DFT results

RPBE//rev-vdW-DF2 run on CH3NCH on Co/Si-terminated CoSi2(110) (remark: the same calculation in rev-vdW-DF2 missed its lab check) finished: formation energy w.r.t. CH4(g) + NH3(g) + H2(g) = 2.59 eV